Simulation summary

[PET-OMAD-S (machine-learned potential)] rhombohedral Rh2RuSc4Sn [No. 166], neutral point defect Sn_Sc (14-fold site), 32-atom cell, chemical potentials of the pure elements: energy of formation = 0.56 eV
[DFT (PBEsol)] tetragonal Mg3Sc12Zr [No. 123], point defect Hf_Sc (site 2 of 5), 1 out of 24: DOS within ~0.4 eV of EF = 1.588 states/eV per atom
[PET-OMat-S (machine-learned potential)] NiPtSi2 [Pmn21]: Debye temperature (elastic) = 364.8 K
[HSE06 hybrid DFT] tetragonal ordered Cd0.25Hg0.75Te [No. 115], point defect Au_Hg (site 2 of 2), 1 out of 12 (remark: doubtful: it includes the strain energy of another functional's geometry): substitutional energy = 0.92 eV
[r2SCAN meta-GGA] TiFe2Ir [F-43m], Ag substituting for Ir, 1 in 8 (remark: doubtful): cell length a = 5.998 Å, average distance from the dopant site to its 8 nearest neighbors = 2.636 Å, relative change in mean atomic volume = 0.630 %
[DFT (PBEsol)] cubic HfV [No. 221]: net magnetization = 0.97 μB per atom
[rSCAN] tetragonal strontium tungstate (SrWO4) [No. 141] (remark: doubtful: it includes the strain energy of another functional's geometry): formation energy = -2.84 eV per atom [measured: SrWO4 (I41/a): formation enthalpy -398.3 kcal/mol, or -2.879 eV/atom (298 K)]
[HISS] orthorhombic ordered CdS0.6Te0.4 [No. 44], (100) face, film thickness 6.5 Å: calculated minimum direct band gap = 2.864 eV
[HSE06 hybrid DFT] rhombohedral BaGaPdSr [No. 160]: DOS within ~0.2 eV of EF = 0.786 states/eV per atom, mean magnitude of the group velocity on the Fermi surface = 4.411 10⁵ m/s
[DFT (PBEsol)] orthorhombic GaMgRu [No. 38]: DOS within ~0.2 eV of EF = 0.382 states/eV per atom, isotropic shear modulus μ (Hill approximation) = 68.60 GPa, Hill Young's modulus EH = 175.7 GPa, polycrystalline Poisson's ratio ν (Hill average) = 0.281, polycrystalline longitudinal sound velocity = 5.522 km/s, vt (polycrystal) = 3.049 km/s
[BEEF-vdW] Heusler ErInPd2, (110) face, film thickness 4.7 Å (remark: doubtful: it includes the strain energy of another functional's geometry): surface energy σ = 0.71 J m-2
[HSE06 hybrid DFT] tetragonal CaLa2NSb [No. 123]: DOS within ~0.4 eV of EF = 0.524 states/eV per atom
[DFT-LDA] orthorhombic CdMg6O8Zn [No. 65], neutral point defect H_i, 32-atom cell, chemical potentials of the pure elements: energy of formation = 2.12 eV
[DFT (PBEsol)] inverse Heusler Mn2CoGe [F-43m] (remark: doubtful): formation energy = -0.20 eV per atom
[DFT-LDA] Mo2Ir5Pt [Amm2]: DOS within ~0.4 eV of EF = 0.782 states/eV per atom
[DD-r2SCANH] magnesium oxide (MgO), point defect Ga_Mg, with 6.25% gallium (remark: doubtful): total spin moment per cell = 1 μB, maximum local spin moment = 0.441 μB